{"compound": "Rb2Te3", "space_group": "Cmc21", "method": "DFT (r2SCAN)", "density [g/cm³]": 4.36, "energy above competing phases [meV/atom]": -26, "cohesive energy [eV/atom]": 2.54}
{"compound": "CsCrO2", "space_group": "I-42d", "method": "r2SCAN+U", "density [g/cm³]": 4.96, "energy above competing phases [meV/atom]": 165, "states at Fermi level [per eV per atom]": 0.13}
{"compound": "La4Ru3", "space_group": "I-43d", "system": "NSP calculation", "method": "DFT (PBE)", "density [g/cm³]": 8.12, "cohesive energy [eV/atom]": 5.41, "states at Fermi level [per eV per atom]": 0.33}
{"compound": "Li2FeScO4", "space_group": "Imma", "method": "r2SCAN+U", "density [g/cm³]": 3.84, "energy above competing phases [meV/atom]": 47}
{"compound": "RbTa(BO3)2", "space_group": "R-3m", "method": "DFT (r2SCAN)", "density [g/cm³]": 4.85, "energy above competing phases [meV/atom]": 11, "cohesive energy [eV/atom]": 6.58}
{"compound": "CsHgCl3", "space_group": "P3121", "method": "r2SCAN+rVV10", "density [g/cm³]": 4.74, "energy above competing phases [meV/atom]": -9, "cohesive energy [eV/atom]": 2.59}
{"compound": "LiAlS2", "space_group": "I-42d", "method": "r2SCAN+rVV10", "density [g/cm³]": 2.08, "energy above competing phases [meV/atom]": -77, "cohesive energy [eV/atom]": 4.35}
{"compound": "CsAgFe2Te4", "space_group": "P2", "method": "r2SCAN+rVV10", "density [g/cm³]": 4.95, "energy above competing phases [meV/atom]": 53, "cohesive energy [eV/atom]": 3.33}
{"compound": "Ta2WAu2", "space_group": "I4/mmm", "system": "NSP calculation", "method": "DFT (r2SCAN)", "density [g/cm³]": 18.29, "cohesive energy [eV/atom]": 6.30, "states at Fermi level [per eV per atom]": 0.45}
{"compound": "Cu2Ni5O8", "space_group": "Immm", "method": "DFT (r2SCAN)", "density [g/cm³]": 6.42}
{"compound": "YFeNiGeSi", "space_group": "Imm2", "method": "DFT (r2SCAN)", "density [g/cm³]": 6.44, "energy above competing phases [meV/atom]": 38, "cohesive energy [eV/atom]": 5.04, "states at Fermi level [per eV per atom]": 0.57}
{"compound": "Zn2SiTe4", "space_group": "I-42m", "method": "r2SCAN+rVV10", "density [g/cm³]": 5.33, "energy above competing phases [meV/atom]": 13, "cohesive energy [eV/atom]": 2.93}